First-principles data

r2SCAN predicts that the Cr-Fe-Ir compound Cr3FeIr12 [P4/mmm, No. 123] has a minimum Ir–Ir interatomic distance of 2.68 angstrom, a nearest-neighbour Cr–Ir distance of 2.69 angstrom and a nearest-neighbour Fe–Ir distance of 2.69 angstrom.
r2SCAN gives the Hf-V-Mo compound Hf3V8Mo [P3m1, No. 156] a minimum V–V interatomic distance of 2.49 angstrom, a nearest-neighbour V–Mo distance of 2.87 angstrom and a nearest-neighbour Hf–V distance of 2.89 angstrom.
r2SCAN gives NaBa2Nb5O15 [P4bm] a nearest-neighbour Nb–O distance of 1.83 angstrom, a nearest-neighbour Na–O distance of 2.55 angstrom and a nearest-neighbour Ba–O distance of 2.71 angstrom.
r²SCAN+rVV10 predicts that La8SiTe4S3 [R-3m] has a nearest-neighbour La–S distance of 2.96 angstrom, a nearest-neighbour La–Si distance of 2.97 angstrom and a nearest-neighbour La–Te distance of 3.26 angstrom.